Calculated properties

Within r²SCAN+rVV10, orthorhombic TlAsO2 in #57 is found to have a density ρ of 6.96 g/cm3 and a cohesion energy of 3.88 eV atom⁻¹.
cubic scandium(III) selenide in #206 was studied in r²SCAN+rVV10, where its density ρ equals 4.45 g/cm3, its signed distance to the hull of all other phases (positive above) equals 59 meV per atom and its cohesion energy equals 5.21 eV atom⁻¹. In the lab, Sc2Se3 (Fddd) shows a cohesive energy of 4.91 eV per atom (heats of formation). In the lab, Sc2Se3 (Sc2S3 type, orthorhombic, Fddd) shows a density of 4.55 g/cm³ (298 K).
Within r²SCAN+U, monoclinic copper germanate in #14 is found to have a density ρ of 5.98 g/cm3 and a signed distance to the hull of all other phases (positive above) of 61 meV per atom. When CuGeO3 (Pmma) is measured, the density is 5.11 g/cm³.
YNbN2 in Pnma was studied in r²SCAN, where its density ρ equals 6.92 g/cm3, its signed distance to the hull of all other phases (positive above) equals 40 meV per atom, its cohesion energy equals 6.64 eV atom⁻¹ and its density of states at the Fermi level equals 0.21 per eV per atom.
monoclinic rubidium dichromate in #15 was studied in r²SCAN, where its density ρ equals 3.29 g/cm3, its signed distance to the hull of all other phases (positive above) equals -30 meV per atom and its cohesion energy equals 4.61 eV atom⁻¹. Experiment gives Rb2Cr2O7 (triclinic, P-1) a density of 3.125 g/cm³.
Within r²SCAN, monoclinic ordered In1.5Ga0.5O3 in #8 is found to have a density ρ of 6.42 g/cm3, a signed distance to the hull of all other phases (positive above) of 86 meV per atom and a cohesion energy of 4.53 eV atom⁻¹.
orthorhombic ZnTi3O in #63 was studied in r²SCAN, where its density ρ equals 5.58 g/cm3, its signed distance to the hull of all other phases (positive above) equals 0 meV per atom, its cohesion energy equals 4.98 eV atom⁻¹ and its density of states at the Fermi level equals 0.62 per eV per atom.
Within r²SCAN, cubic Co7GeN in #216 is found to have a density ρ of 8.88 g/cm3, a signed distance to the hull of all other phases (positive above) of 109 meV per atom, a cohesion energy of 4.57 eV atom⁻¹ and a density of states at the Fermi level of 0.46 per eV per atom.
Within r²SCAN+rVV10, rhombohedral Ag3F4 in #166 is found to have a density ρ of 7.02 g/cm3, a signed distance to the hull of all other phases (positive above) of 44 meV per atom, a cohesion energy of 3.08 eV atom⁻¹ and a density of states at the Fermi level of 0.67 per eV per atom.
Within r²SCAN, monoclinic tricalcium silicate in #8 is found to have a density ρ of 3.20 g/cm3, a signed distance to the hull of all other phases (positive above) of 40 meV per atom and a cohesion energy of 6.05 eV atom⁻¹. Measurements on Ca3SiO5 (hexagonal, R3m) find a density of 3.224 g/cm³.
monoclinic TlGaO4H2 in #8 was studied in r²SCAN+rVV10, where its density ρ equals 6.79 g/cm3, its signed distance to the hull of all other phases (positive above) equals 83 meV per atom and its cohesion energy equals 3.96 eV atom⁻¹.
C38-type manganese aluminum germanide was studied in revTPSS, where its density ρ equals 5.93 g/cm3 and its density of states at the Fermi level equals 0.33 per eV per atom. Experiment gives it a density of 5.65 g/cm³ (tetragonal).
rhombohedral Co5Fe3V3Ta5Li3Si8 in #160 was studied in r²SCAN, where its density ρ equals 8.35 g/cm3, its signed distance to the hull of all other phases (positive above) equals 105 meV per atom and its cohesion energy equals 5.38 eV atom⁻¹.
Within r²SCAN, ZnH(OH) in Pnma is found to have a density ρ of 3.49 g/cm3, a signed distance to the hull of all other phases (positive above) of 86 meV per atom and a cohesion energy of 2.98 eV atom⁻¹.
orthorhombic Sr5Sb2As in #62 was studied in r²SCAN+rVV10, where its density ρ equals 4.53 g/cm3, its signed distance to the hull of all other phases (positive above) equals -24 meV per atom and its cohesion energy equals 3.57 eV atom⁻¹.
Within r²SCAN, LiCuSi2B12 in R3m is found to have a density ρ of 3.03 g/cm3, a signed distance to the hull of all other phases (positive above) of 121 meV per atom and a cohesion energy of 5.57 eV atom⁻¹.
Within r²SCAN, Gd3NTe3 in Pnma is found to have a density ρ of 7.23 g/cm3, a signed distance to the hull of all other phases (positive above) of 31 meV per atom and a cohesion energy of 5.08 eV atom⁻¹.
Within r²SCAN, monoclinic Al12Ba7NaKO24Te in #6 is found to have a density ρ of 3.43 g/cm3, a signed distance to the hull of all other phases (positive above) of 11 meV per atom and a cohesion energy of 5.94 eV atom⁻¹.
Within r²SCAN, trigonal Ir8Rh3Ti in #164 is found to have a density ρ of 18.57 g/cm3, a signed distance to the hull of all other phases (positive above) of 27 meV per atom, a cohesion energy of 6.75 eV atom⁻¹ and a density of states at the Fermi level of 0.79 per eV per atom.
monoclinic Bi3AsO6 in #4 was studied in r²SCAN, where its density ρ equals 7.92 g/cm3, its signed distance to the hull of all other phases (positive above) equals 21 meV per atom and its cohesion energy equals 3.94 eV atom⁻¹.
orthorhombic Pd9Ni8W7 in #47 was studied in r²SCAN, where its density ρ equals 13.88 g/cm3, its cohesion energy equals 5.43 eV atom⁻¹ and its density of states at the Fermi level equals 0.48 per eV per atom.
trigonal ordered RbSe0.25S0.75 in #157 was studied in r²SCAN+rVV10, where its density ρ equals 3.08 g/cm3, its signed distance to the hull of all other phases (positive above) equals 9 meV per atom and its cohesion energy equals 3.01 eV atom⁻¹.
type-II clathrate germanium was studied in r²SCAN+rVV10, where its density ρ equals 4.67 g/cm3 and its cohesion energy equals 3.99 eV atom⁻¹. When Ge (diamond structure, Fd-3m) is measured, the cohesive energy is 3.86 eV per atom. When Ge (diamond, Fd-3m) is measured, the density is 5.32 g/cm³ (298 K).
rhombohedral beryllium carbonate in #148 was studied in r²SCAN+rVV10, where its density ρ equals 1.88 g/cm3, its signed distance to the hull of all other phases (positive above) equals 68 meV per atom and its cohesion energy equals 6.03 eV atom⁻¹.